CO adsorbed on the clean RuO2(110) surface, adsorbed without dissociation, 0.85/nm² by RPBE (remark: the slab's magnetism is unchecked) -> closest bonding distance of adsorbate C to surface Ru 1.90 Å
In-Zn-O in the amorphous phase (In:Zn at. ratio 1:5), O atom (bonded to 1 In and 3 Zn at 1.94 to 2.18 Å), sample 5, generated by quenching, no defect introduced by r2SCAN (remark: such values missed their lab check; a learned potential made the glass) -> ¹⁷O NMR quadrupolar coupling parameter C_Q 1.70 MHz, asymmetry parameter η of the electric field gradient tensor 0.77
reaction Sc(MeCp)3* + H* → Sc(MeCp)2* + MeCpH* on Sc/Si-terminated ScSi(010) (axes c < a < b), MeCpH: 1-methylcyclopentadiene by rev-vdW-DF2 (remark: this method missed its lab check; an adsorbed state has a lower form, perhaps behind a barrier; the saddle is only one stage's, and another may be higher; DFT didn't follow the whole path) -> activation energy E_a (reference: reactants adsorbed separately) 1.11 eV
MoBr4/SiH4 thermal ALD process for MoSi2 on Si-terminated hexagonal MoSi2(10-11), doses: 10 Pa for 2 s then 100 Pa for 10 s, with 5 s purges by a mean-field microkinetic model on RPBE//rev-vdW-DF2 (worse than guessing on published processes) (remark: this model missed its lab check; growth from the precursor alone may be false; some by-products' volatility is assumed; saturation is unsure, as dense layers rebuild the surface; self-limited growth; the amount may depend on the film's assumed reach) -> net Mo GPC at 400 °C 5.2 atoms/nm², net Si GPC at 400 °C 10 atoms/nm²
bare (1-102)-oriented α-Al2O3 surface, etch step SF4(g) → F (on 1 Al) + SF3 (on 1 O) (SF4 breaking its S-F bond), cell area 1.22 nm² by r2SCAN+rVV10 -> slab HOMO energy vs. vacuum before the reaction step -6.57 eV, E_LUMO − E_vac of the slab before reaction -1.81 eV, change in the slab's outward dipole per simulation cell from the unreacted surface to the products before desorption -0.27 e Å
In-Ga-O in the amorphous phase (In:Ga at. ratio 2:1), O atom (bonded to 2 In and 2 Ga at 1.87 to 2.42 Å), sample 5, generated by quenching, no defect introduced by r2SCAN (remark: such values missed their lab check; a learned potential made the glass) -> ¹⁷O NMR quadrupolar coupling parameter C_Q 2.43 MHz, asymmetry parameter η of the electric field gradient tensor 0.75
dissociation of adsorbed BH3 to adsorbed BH2 and H on Ir(111) with 3.1 preadsorbed acetylacetonate ligands per nm², 1.61 nm² cell, acac: acetylacetonate by harmonic transition-state theory on optB88-vdW//rev-vdW-DF2 (remark: the same calculation in rev-vdW-DF2 missed its lab check on clean surfaces' barriers; the layer has a lower arrangement that the search missed; the search may have missed a lower arrangement of the layer; any barrier to entering the layer is left out; no saddle was found on the path; further bonds break past the saddle) -> log₁₀ of the reaction probability per gas-surface collision at 300 °C, without blocking by the layer 0.0
bare alpha-quartz SiO2 (0001) with bridging-oxygen (siloxane) termination, reaction GaMe3 → GaMe2* + Me* (dissociative adsorption), cell area 1.44 nm² by HSE06-D3(BJ)//r2SCAN+rVV10 with a ωB97M-V cluster correction (remark: r2SCAN+rVV10 missed its lab check on barriers; another bond may react more easily; may be largely strain) -> E_a (reverse) 0.25 eV
alpha-BeO, V_Be-mediated Li_Be diffusion, path: the lowest for long-range travel within one plane, charge -3 by r2SCAN (remark: the pair may not be bound; not checked against measurements) -> migration barrier 1.70 eV
In-Zn-O in the amorphous phase (In:Zn at. ratio 1:2), In atom (with a share of the trapped electrons; neighbours O at 2.07, 2.08 and 2.32 Å; nearest metal In at 2.79 Å; 3.04 Å from the defect) at interstitial H (charge -1; as a hydroxyl; nearest metals Zn at 2.3 Å, Zn at 2.4 Å, In at 2.8 Å, Zn at 3.0 Å and In at 3.0 Å) by HSE06 ΔSCF on r2SCAN geometries (remark: not checked against measurements; a learned potential made the glass; it may ionize in a larger cell; metals trap two of the electrons, and in HSE06 such forms are almost never as stable as charge +1; without the cell's charged background, about 0.2 eV higher per unit of positive charge) -> In 3d XPS binding energy shift vs. the mean over In atoms in the defect-free film -0.28 eV
HfSiO4 (I41/amd), P on Si's site next to Si on Hf's site, charge 0, spin 1/2, about C1 symmetry by PBEsol on HSE06 geometries -> total spin-up minus spin-down population of the Hf atoms 0.01 electrons, total spin-up minus spin-down population of the O atoms 0.38 electrons, total spin-up minus spin-down population of the P atoms 0.00 electrons, total spin-up minus spin-down population of the Si atoms 0.60 electrons
gaseous MoMeCl5, name: pentachloro(methyl)molybdenum by G0W0@ωB97X-D3(BJ)//ωB97X-D3(BJ) (remark: not checked against measurements) -> BE of occupied level 1 (levels counted from the highest, degeneracies grouped) 10.1 eV, BE of occupied level 2 (levels counted from the highest, degeneracies grouped) 10.8 eV, BE of occupied level 3 (levels counted from the highest, degeneracies grouped) 10.9 eV, BE of occupied level 4 (levels counted from the highest, degeneracies grouped) 11.2 eV, BE of occupied level 5 (levels counted from the highest, degeneracies grouped) 11.6 eV, BE of occupied level 6 (levels counted from the highest, degeneracies grouped) 12.7 eV